DFT results

## BaPbHf2O6 [R3], temperature: 900, bands: hse06, doping: 19
Boltzmann transport with scattering in proportion to the density of states (r²SCAN's bands fitted to HSE06's, with spin-orbit coupling) results
thermopower at n = 10¹⁹ cm⁻³ and T = 900 K with a scattering rate proportional to the density of states: -472 μV/K
Seebeck coefficient at 900 K and a hole concentration of 10¹⁹ cm⁻³ (scattering rate proportional to the DOS): 573 μV/K

## Mo2Bi3SbO12 [P1, #1], temperature: 900, doping: 19
scattering in proportion to the density of states in r²SCAN with spin-orbit coupling results
thermopower at n = 10¹⁹ cm⁻³ and T = 900 K with a scattering rate proportional to the density of states: -473 μV/K
Seebeck coefficient at 900 K and a hole concentration of 10¹⁹ cm⁻³ (scattering rate proportional to the DOS): 525 μV/K